{"formula": "Zn2Si2SbAs3", "sg": "#5", "xc": "DFT (LDA)", "ZnSiAs2–ZnSiSb2 mixing energy (I-42d endmembers as reference) [meV per atom]": 17.59}